formula & symmetry & case & method & calculated band gap [eV] \\
\hline
NbCoTe$_{2}$ & P3m1, no. 156 & sheet, 2 layers thick & TM & 0.0 \\
YCr$_{2}$O$_{6}$ & P$\bar{3}$1m, no. 162 & - & hybrid DFT (HSE06) & 0.0 \\
KLi$_{2}$F$_{3}$ & I4/mmm, no. 139 & (100) facet, t$_{film}$ = 5.6 Å & N12-SX & 7.5 \\
Ca2PdAl3 & P63/mmc & (10-10) surface, 4.8 Å film & HSE03 & 0.0 \\
ZrCuGa & Pnma & (100) surface, 9.7 Å film & DFT-PBEsol & 0.0 \\
V$_{5}$Mo & Cmmm, no. 65 & - & hybrid DFT (HSE06) & 0.0 \\
ZrNb$_{4}$Mn$_{5}$ & P4/mmm, no. 123 & (101) facet, t$_{film}$ = 11.9 Å & HSE12s & 0.0 \\
SiSbSe$_{3}$ & R$\bar{3}$, no. 148 & sheet, 2 layers thick & r2SCAN+D3(BJ) & 1.2 \\
Al$_{4}$P$_{2}$AsSb & P3m1, no. 156 & (11$\bar{2}$0) facet, t$_{film}$ = 6.0 Å & BEEF-vdW & 0.8 \\
Mg2MnBr6 & P-31m & - & GW (G0W0@r2SCAN) & 5.6 \\
Fe6Ge2P & P-62m & (10-10) surface, 21.8 Å film & hybrid DFT (HSE06) & 0.0 \\
Y$_{2}$TaNbSe$_{8}$ & C2, no. 5 & - & DFT (LDA) & 0.0 \\